DFT results

Al3Sc in Pm-3m, interstitial bromine atom, Br pushes one Al aside and takes its lattice position, HBr/H2 atmosphere at 1 bar of each gas, barring compound formation / PBEsol on rescaled r2SCAN geometries (remark: not checked against measurements) / log10 of the solubility in Br atoms per host atom (100 °C) -66.8 / log10 of the solubility in Br atoms per host atom (400 °C) -38.9 / log10 of the solubility in Br atoms per host atom (800 °C) -25.9